Computed values

At the scalar-relativistic Hartree-Fock level, an isolated pair of neutral Sb and Pb atoms (lowest electronic state found, spin-unrestricted) (remark: unlike r2SCAN's) shows a number of unpaired electrons (nα − nβ) at r = 0.9 Å of 3.

According to scalar-relativistic ωB97M-V, an isolated system of one neutral rubidium atom and one neutral antimony atom (lowest electronic state found, unrestricted calculation) (remark: unlike r2SCAN's) has a number of unpaired electrons (nα − nβ) at r = 2.4 Å of 0.00.

According to scalar-relativistic MP2, an isolated system of one neutral niobium atom and one neutral gold atom (lowest electronic state found, unrestricted calculation) (remark: unlike r2SCAN's) has a number of unpaired electrons (nα − nβ) at r = 0.35 Å of 0.00.

According to scalar-relativistic r²SCAN, an isolated system of one neutral phosphorus atom and one neutral tin atom (lowest electronic state found, unrestricted calculation) has a number of unpaired electrons (nα − nβ) at r = 1.2 Å of 1, a number of unpaired electrons (nα − nβ) at r = 1.3 Å of 1, a number of unpaired electrons (nα − nβ) at r = 1.4 Å of 1, a number of unpaired electrons (nα − nβ) at r = 1.5 Å of 1, a number of unpaired electrons (nα − nβ) at r = 1.6 Å of 1 and a number of unpaired electrons (nα − nβ) at r = 1.8 Å of 1.

At the scalar-relativistic r²SCAN level, an isolated system of one neutral rubidium atom and one neutral iodine atom (lowest electronic state found, unrestricted calculation) shows a number of unpaired electrons (nα − nβ) at r = 0.3 Å of 2, a number of unpaired electrons (nα − nβ) at r = 0.35 Å of 2, a number of unpaired electrons (nα − nβ) at r = 0.4 Å of 0.00, a number of unpaired electrons (nα − nβ) at r = 0.45 Å of 2, a number of unpaired electrons (nα − nβ) at r = 0.5 Å of 6 and a number of unpaired electrons (nα − nβ) at r = 0.6 Å of 2.

At the scalar-relativistic r²SCAN level, an isolated system of one neutral krypton atom and one neutral rhodium atom (lowest electronic state found, unrestricted calculation) shows a number of unpaired electrons (nα − nβ) at r = 1.4 Å of 1, a number of unpaired electrons (nα − nβ) at r = 1.5 Å of 1, a number of unpaired electrons (nα − nβ) at r = 1.6 Å of 1, a number of unpaired electrons (nα − nβ) at r = 1.8 Å of 1, a number of unpaired electrons (nα − nβ) at r = 2 Å of 1 and a number of unpaired electrons (nα − nβ) at r = 2.2 Å of 1.

At the scalar-relativistic r²SCAN level, an isolated system of one neutral calcium atom and one neutral cadmium atom (lowest electronic state found, unrestricted calculation) shows a number of unpaired electrons (nα − nβ) at r = 1.2 Å of 2, a number of unpaired electrons (nα − nβ) at r = 1.3 Å of 2, a number of unpaired electrons (nα − nβ) at r = 1.4 Å of 2, a number of unpaired electrons (nα − nβ) at r = 1.5 Å of 2, a number of unpaired electrons (nα − nβ) at r = 1.6 Å of 2 and a number of unpaired electrons (nα − nβ) at r = 1.8 Å of 2.

At the scalar-relativistic r²SCAN level, an isolated pair of neutral Tc and Bi atoms (lowest electronic state found, spin-unrestricted) shows a number of unpaired electrons (nα − nβ) at r = 1.6 Å of 2 and a number of unpaired electrons (nα − nβ) at r = 1.8 Å of 2.

At the scalar-relativistic r²SCAN level, an isolated system of one neutral fluorine atom and one neutral lanthanum atom (lowest electronic state found, unrestricted calculation) shows a number of unpaired electrons (nα − nβ) at r = 0.2 Å of 0.00, a number of unpaired electrons (nα − nβ) at r = 0.25 Å of 0.00, a number of unpaired electrons (nα − nβ) at r = 0.3 Å of 0.00, a number of unpaired electrons (nα − nβ) at r = 0.4 Å of 2, a number of unpaired electrons (nα − nβ) at r = 0.45 Å of 4 and a number of unpaired electrons (nα − nβ) at r = 0.5 Å of 4.

At the scalar-relativistic Hartree-Fock level, an isolated system of one neutral tellurium atom and one neutral lanthanum atom (lowest electronic state found, unrestricted calculation) (remark: unlike r2SCAN's) shows a number of unpaired electrons (nα − nβ) at r = 0.8 Å of 7 and a number of unpaired electrons (nα − nβ) at r = 1.2 Å of 3.

According to scalar-relativistic LDA, an isolated system of one neutral cobalt atom and one neutral iridium atom (lowest electronic state found, unrestricted calculation) (remark: unlike r2SCAN's) has a number of unpaired electrons (nα − nβ) at r = 1.5 Å of 2 and a number of unpaired electrons (nα − nβ) at r = 2 Å of 4.

At the scalar-relativistic CCSD(T) level, an isolated system of one neutral vanadium atom and one neutral bromine atom (lowest electronic state found, unrestricted calculation) (remark: less sure, as one determinant describes the pair poorly; unlike r2SCAN's) shows a number of unpaired electrons (nα − nβ) at r = 1.6 Å of 2.

At the scalar-relativistic r²SCAN level, an isolated system of one neutral oxygen atom and one neutral bismuth atom (lowest electronic state found, unrestricted calculation) shows a number of unpaired electrons (nα − nβ) at r = 1.8 Å of 1.

According to scalar-relativistic LDA, an isolated pair of neutral Na and Lu atoms (lowest electronic state found, spin-unrestricted) (remark: unlike r2SCAN's) has a number of unpaired electrons (nα − nβ) at r = 0.8 Å of 2, a number of unpaired electrons (nα − nβ) at r = 0.9 Å of 2, a number of unpaired electrons (nα − nβ) at r = 1 Å of 2, a number of unpaired electrons (nα − nβ) at r = 1.1 Å of 2, a number of unpaired electrons (nα − nβ) at r = 1.2 Å of 2 and a number of unpaired electrons (nα − nβ) at r = 1.3 Å of 2.

According to scalar-relativistic r²SCAN, an isolated system of one neutral sodium atom and one neutral ruthenium atom (lowest electronic state found, unrestricted calculation) has a number of unpaired electrons (nα − nβ) at r = 2.4 Å of 3.

At the scalar-relativistic r²SCAN level, an isolated system of one neutral chlorine atom and one neutral niobium atom (lowest electronic state found, unrestricted calculation) (remark: spin-contaminated, so the true ground state's may differ) shows a number of unpaired electrons (nα − nβ) at r = 1.3 Å of 0.00, a number of unpaired electrons (nα − nβ) at r = 1.4 Å of 0.00, a number of unpaired electrons (nα − nβ) at r = 1.5 Å of 0.00 and a number of unpaired electrons (nα − nβ) at r = 1.6 Å of 0.00.

At the scalar-relativistic r²SCAN level, an isolated pair of neutral F and Mg atoms (lowest electronic state found, spin-unrestricted) shows a number of unpaired electrons (nα − nβ) at r = 0.9 Å of 1, a number of unpaired electrons (nα − nβ) at r = 1 Å of 1, a number of unpaired electrons (nα − nβ) at r = 1.1 Å of 1, a number of unpaired electrons (nα − nβ) at r = 1.2 Å of 1, a number of unpaired electrons (nα − nβ) at r = 1.3 Å of 1 and a number of unpaired electrons (nα − nβ) at r = 1.4 Å of 1.

At the scalar-relativistic Hartree-Fock level, an isolated system of one neutral nickel atom and one neutral germanium atom (lowest electronic state found, unrestricted calculation) (remark: unlike r2SCAN's) shows a number of unpaired electrons (nα − nβ) at r = 1.2 Å of 4, a number of unpaired electrons (nα − nβ) at r = 1.3 Å of 4, a number of unpaired electrons (nα − nβ) at r = 1.4 Å of 4, a number of unpaired electrons (nα − nβ) at r = 1.5 Å of 4, a number of unpaired electrons (nα − nβ) at r = 1.6 Å of 4 and a number of unpaired electrons (nα − nβ) at r = 1.8 Å of 4.

At the scalar-relativistic ωB97M-V level, an isolated system of one neutral cadmium atom and one neutral tantalum atom (lowest electronic state found, unrestricted calculation) (remark: unlike r2SCAN's) shows a number of unpaired electrons (nα − nβ) at r = 0.4 Å of 3, a number of unpaired electrons (nα − nβ) at r = 0.9 Å of 3, a number of unpaired electrons (nα − nβ) at r = 2 Å of 3, a number of unpaired electrons (nα − nβ) at r = 2.2 Å of 3, a number of unpaired electrons (nα − nβ) at r = 2.4 Å of 3 and a number of unpaired electrons (nα − nβ) at r = 2.6 Å of 3.

At the scalar-relativistic r²SCAN level, an isolated pair of neutral Re and Au atoms (lowest electronic state found, spin-unrestricted) shows a number of unpaired electrons (nα − nβ) at r = 0.45 Å of 0.00, a number of unpaired electrons (nα − nβ) at r = 0.5 Å of 2, a number of unpaired electrons (nα − nβ) at r = 0.6 Å of 2, a number of unpaired electrons (nα − nβ) at r = 0.7 Å of 4, a number of unpaired electrons (nα − nβ) at r = 0.8 Å of 4 and a number of unpaired electrons (nα − nβ) at r = 0.9 Å of 4.

At the scalar-relativistic Hartree-Fock level, an isolated pair of neutral Sb and I atoms (lowest electronic state found, spin-unrestricted) (remark: unlike r2SCAN's) shows a number of unpaired electrons (nα − nβ) at r = 0.6 Å of 4.

According to scalar-relativistic r²SCAN, an isolated pair of neutral Ti and Cr atoms (lowest electronic state found, spin-unrestricted) (remark: spin-contaminated, so the true ground state's may differ) has a number of unpaired electrons (nα − nβ) at r = 1.6 Å of 2 and a number of unpaired electrons (nα − nβ) at r = 1.8 Å of 2.

According to scalar-relativistic r²SCAN, an isolated pair of neutral Kr and Ta atoms (lowest electronic state found, spin-unrestricted) has a number of unpaired electrons (nα − nβ) at r = 0.8 Å of 1, a number of unpaired electrons (nα − nβ) at r = 0.9 Å of 1, a number of unpaired electrons (nα − nβ) at r = 1 Å of 1, a number of unpaired electrons (nα − nβ) at r = 1.1 Å of 1, a number of unpaired electrons (nα − nβ) at r = 1.2 Å of 1 and a number of unpaired electrons (nα − nβ) at r = 1.3 Å of 1.

At the scalar-relativistic CCSD(T) level, an isolated system of one neutral argon atom and one neutral bismuth atom (lowest electronic state found, unrestricted calculation) (remark: unlike r2SCAN's) shows a number of unpaired electrons (nα − nβ) at r = 0.5 Å of 1.

According to scalar-relativistic r²SCAN, an isolated system of one neutral cobalt atom and one neutral thallium atom (lowest electronic state found, unrestricted calculation) (remark: spin-contaminated, so the true ground state's may differ) has a number of unpaired electrons (nα − nβ) at r = 1.5 Å of 0.00.

At the scalar-relativistic ωB97M-V level, an isolated system of one neutral silicon atom and one neutral lead atom (lowest electronic state found, unrestricted calculation) (remark: unlike r2SCAN's) shows a number of unpaired electrons (nα − nβ) at r = 0.25 Å of 0.00, a number of unpaired electrons (nα − nβ) at r = 0.35 Å of 0.00, a number of unpaired electrons (nα − nβ) at r = 0.4 Å of 0.00, a number of unpaired electrons (nα − nβ) at r = 0.45 Å of 0.00 and a number of unpaired electrons (nα − nβ) at r = 0.6 Å of 0.00.

According to scalar-relativistic r²SCAN, an isolated pair of neutral Mn and Ga atoms (lowest electronic state found, spin-unrestricted) has a number of unpaired electrons (nα − nβ) at r = 0.6 Å of 0.00, a number of unpaired electrons (nα − nβ) at r = 0.7 Å of 0.00, a number of unpaired electrons (nα − nβ) at r = 0.8 Å of 0.00, a number of unpaired electrons (nα − nβ) at r = 0.9 Å of 0.00, a number of unpaired electrons (nα − nβ) at r = 1 Å of 0.00 and a number of unpaired electrons (nα − nβ) at r = 1.1 Å of 2.

At the scalar-relativistic r²SCAN level, an isolated system of one neutral chlorine atom and one neutral antimony atom (lowest electronic state found, unrestricted calculation) shows a number of unpaired electrons (nα − nβ) at r = 1.2 Å of 2, a number of unpaired electrons (nα − nβ) at r = 1.3 Å of 2, a number of unpaired electrons (nα − nβ) at r = 1.4 Å of 2, a number of unpaired electrons (nα − nβ) at r = 1.5 Å of 2, a number of unpaired electrons (nα − nβ) at r = 1.6 Å of 2 and a number of unpaired electrons (nα − nβ) at r = 1.8 Å of 2.

According to scalar-relativistic r²SCAN, an isolated system of one neutral potassium atom and one neutral lead atom (lowest electronic state found, unrestricted calculation) has a number of unpaired electrons (nα − nβ) at r = 0.7 Å of 3, a number of unpaired electrons (nα − nβ) at r = 0.8 Å of 3, a number of unpaired electrons (nα − nβ) at r = 0.9 Å of 1, a number of unpaired electrons (nα − nβ) at r = 1 Å of 1, a number of unpaired electrons (nα − nβ) at r = 1.1 Å of 1 and a number of unpaired electrons (nα − nβ) at r = 1.2 Å of 1.

According to scalar-relativistic r²SCAN, an isolated system of one neutral manganese atom and one neutral iron atom (lowest electronic state found, unrestricted calculation) has a number of unpaired electrons (nα − nβ) at r = 0.7 Å of 3, a number of unpaired electrons (nα − nβ) at r = 0.8 Å of 3, a number of unpaired electrons (nα − nβ) at r = 0.9 Å of 3, a number of unpaired electrons (nα − nβ) at r = 1 Å of 3, a number of unpaired electrons (nα − nβ) at r = 1.1 Å of 3 and a number of unpaired electrons (nα − nβ) at r = 1.2 Å of 3.

According to scalar-relativistic MP2, an isolated pair of neutral Mn and Cu atoms (lowest electronic state found, spin-unrestricted) (remark: unlike r2SCAN's) has a number of unpaired electrons (nα − nβ) at r = 1.2 Å of 2.

According to scalar-relativistic Hartree-Fock, an isolated system of two neutral platinum atoms (lowest electronic state found, unrestricted calculation) (remark: unlike r2SCAN's) has a number of unpaired electrons (nα − nβ) at r = 1.3 Å of 4, a number of unpaired electrons (nα − nβ) at r = 1.4 Å of 4 and a number of unpaired electrons (nα − nβ) at r = 1.8 Å of 4.